{"compound": "Mg6Fe16P7", "space_group": "Fm-3m", "method": "PBE", "maximum local spin moment [Bohr magnetons]": 1.390}
{"compound": "TaSe2", "space_group": "R-3m", "system": "same cell size and shape as TaS2", "method": "PBE+D3(BJ)", "bulk resistivity × MFP, basal plane [10⁻¹⁶ Ω m²]": 9.427, "(ρλ)_c [10⁻¹⁶ Ω m²]": 26.10}